## wurtzite AlN, Ge–Si defect pair (Ge_Al–Si_Al)
hybrid DFT (HSE06) results
remark: shallow levels aren't counted
highest stable charge: 2 e
lowest stable charge: -2 e

## bixbyite In₂O₃ (space group Ia-3), C–Si defect pair (C_O–Si_In)
hybrid DFT (HSE06) results
remark: the host may rearrange around C_O–Si_In(+7); C_O–Si_In(+7) may not be converged; shallow levels aren't counted
highest stable charge: 7 e

## ZnGaInO₄ (space group P2/m), N–Si defect pair (N_O–Si_Ga), ordered arrangement of the alloy atoms
hybrid DFT (HSE06) results
remark: shallow levels aren't counted
highest stable charge: 3 e
lowest stable charge: 0 e

## baddeleyite (ZrO₂), Si–H defect pair (Si_Zr–Hᵢ)
hybrid DFT (HSE06) results
remark: shallow levels aren't counted
highest stable charge: 1 e
lowest stable charge: -1 e

## 4H-SiC (space group P63mc), O on C's site next to interstitial O
hybrid DFT (HSE06) results
remark: shallow levels aren't counted
highest stable charge: 2 e
lowest stable charge: 0 e

## cubic BAs, vacancy–H defect pair (V_B–Hᵢ)
hybrid DFT (HSE06) results
remark: shallow levels aren't counted
highest stable charge: 0 e
lowest stable charge: -2 e

## zincblende GaAs, Cu–Ga defect pair (Cu_Ga–Ga_As)
hybrid DFT (HSE06) results
remark: Cu_Ga–Ga_As(+2) can rearrange into a lower defect; Cu_Ga–Ga_As can rearrange into a lower defect; shallow levels aren't counted
highest stable charge: 2 e

## beta-Ga2O3 (space group C2/m), Ca on Ga's site
hybrid DFT (HSE06) results
remark: shallow levels aren't counted
highest stable charge: 1 e
lowest stable charge: -1 e

## wurtzite GaN, Ca–vacancy defect pair (Ca_Ga–V_N)
hybrid DFT (HSE06) results
remark: shallow levels aren't counted
highest stable charge: 2 e
lowest stable charge: 0 e

## c-Si, S substitutional (S_Si)
hybrid DFT (HSE06) results
remark: shallow levels aren't counted
highest stable charge: 2 e
lowest stable charge: 0 e

## monoclinic HfO₂ (space group P2₁/c), Lu–Cu defect pair (Lu_Hf–Cuᵢ)
hybrid DFT (HSE06) results
remark: shallow levels aren't counted
highest stable charge: 2 e
lowest stable charge: -2 e

## sapphire (Al₂O₃), F–Hf defect pair (F_O–Hf_Al)
hybrid DFT (HSE06) results
remark: shallow levels aren't counted
highest stable charge: 2 e

## ordered Hf₀.₅Zr₀.₅O₂ (space group Pc), Al–Al defect pair (Al_Hf–Al_Hf), ordered arrangement of the alloy atoms
hybrid DFT (HSE06) results
remark: the host may rearrange around Al_Hf–Al_Hf(0); shallow levels aren't counted
highest stable charge: 0 e

## 2H-MoS₂ (space group P6₃/mmc), F–O defect pair (F_S–O_S)
hybrid DFT (HSE06) results
remark: shallow levels aren't counted
highest stable charge: 1 e
lowest stable charge: -1 e

## diamond-cubic Ge, Sb–vacancy pair (Sb_Ge–V_Ge)
hybrid DFT (HSE06) results
remark: shallow levels aren't counted
highest stable charge: 0 e
lowest stable charge: -3 e

## α-quartz GeO2 (space group P3121), Hf on Ge's site next to N on O's site
hybrid DFT (HSE06) results
remark: the host may rearrange around Hf_Ge–N_O(+2); shallow levels aren't counted
highest stable charge: 2 e